First-principles data

We ran VASP (PBE) on Zr3Si5-contacted silicon with 3/3 Al occupancy of plane 1 at a doping level of 3×10²⁰/cm³ and found that its electron barrier height is 0.225 eV, its depth of the Fermi level in the slab's own bands is 0.00 eV and its log10 of the p-type contact resistance-area product is -8.76 Ω cm².

When NiSi2-contacted silicon with a type-B interface and 1/3 As occupancy of plane 2 at a doping level of 1.95×10²⁰/cm³ is calculated with our DFT code (PBE), the electron barrier height is -0.142 eV, the separation work is 2.06 J m⁻², the depth of the Fermi level in the slab's own bands is 0.14 eV and the log10 of the p-type contact resistance-area product is -7.70 Ω cm².